First-principles data

With HSE06, we obtain for PbGeO$_{3}$ (lead metagermanate) (C2/m) a computed widest gap in the density of states around E$_{F}$ of 2.005 eV and a computed ε(lowest unoccupied) − ε(highest occupied) of 2.005 eV. As measured, PbGeO3 (phase not stated) has an optical gap of 3.94 eV (powder, nanostructure, flower-like microstructures of nanorods 100-300 nm wide, optical absorption edge).
Calculations on Ba2TiSnO6 (Fm-3m) with r2SCAN+D3(BJ) yield a computed widest gap in the density of states around E$_{F}$ of 3.454 eV and a computed ε(lowest unoccupied) − ε(highest occupied) of 3.454 eV.